Task: estimate the DFT (PBE) result for hexagonal InScPI (P$\bar{6}$m2).
Answer: electronic DOS in a window of about ±0.2 eV centered on the Fermi energy 0.316 states/eV per atom

Q: What does vdW-DF-cx give for tetragonal TlLiOS (P4/nmm) (remark: doubtful)?
A: The electronic DOS in a window of about ±0.2 eV centered on the Fermi energy is 0.136 states/eV per atom.

Task: estimate the PBEsol+D3(BJ) result for tetragonal CuAgIn$_5$Sn (P4mm) (remark: doubtful).
Answer: electronic DOS in a window of about ±0.2 eV centered on the Fermi energy 0.364 states/eV per atom

Q: What does DFT (PBEsol) give for orthorhombic Co$_2$Pt$_3$Ni$_3$ (Pmmm)?
A: The electronic DOS in a window of about ±0.2 eV centered on the Fermi energy is 1.357 states/eV per atom, the near-E$_F$ spin polarization is -67.59 % and the maximum site-projected spin moment is 1.919 μ_B.

Task: estimate the DFT (PBE) result for HfZrTiN3 (P3m1).
Answer: electronic DOS in a window of about ±0.2 eV centered on the Fermi energy 0.357 states/eV per atom, free-carrier plasma energy averaged over all directions 6.774 eV, ab-plane unscreened plasma frequency 6.792 eV, c-axis Drude plasma frequency 6.739 eV, ⟨ρλ⟩ (orientational average) 8.314 10⁻¹⁶ Ω m² and (ρλ)_ab 7.968 10⁻¹⁶ Ω m²

Q: What does DFT-LDA give for monoclinic TaNbSe$_3$ (P2$_1$/m) (at 4 gigapascals)?
A: The electronic DOS in a window of about ±0.2 eV centered on the Fermi energy is 0.414 states/eV per atom.

Task: estimate the DFT-LDA result for hexagonal PbZnS$_2$ (P$\bar{6}$m2).
Answer: electronic DOS in a window of about ±0.2 eV centered on the Fermi energy 0.113 states/eV per atom

Task: estimate the WC result for Ag2Ga (P-62m).
Answer: electronic DOS in a window of about ±0.2 eV centered on the Fermi energy 0.282 states/eV per atom

Q: What does LAK give for hexagonal TiMoSe$_2$Te$_2$ (P$\bar{6}$m2)?
A: The electronic DOS in a window of about ±0.2 eV centered on the Fermi energy is 0.393 states/eV per atom.

Q: What does revTPSS give for FePt (R-3m)?
A: The electronic DOS in a window of about ±0.2 eV centered on the Fermi energy is 0.828 states/eV per atom, the mean Fermi velocity ⟨v$_F$⟩ is 4.197 10⁵ m/s, the near-E$_F$ spin polarization is -57.39 % and the maximum site-projected spin moment is 2.954 μ_B.
In experiments on FePt (CuAuI type, P4/mmm), the ordered moment is 2.8 μB (for Fe, 300 K, ordered, moment parallel to c, neutron diffraction).

Task: estimate the DFT (PBE) result for tetragonal MoW (P4/mmm).
Answer: electronic DOS in a window of about ±0.2 eV centered on the Fermi energy 0.775 states/eV per atom and mean Fermi velocity ⟨v$_F$⟩ 6.919 10⁵ m/s

Task: estimate the DFT (PBEsol) result for orthorhombic TaWMo (Amm2).
Answer: electronic DOS in a window of about ±0.2 eV centered on the Fermi energy 0.461 states/eV per atom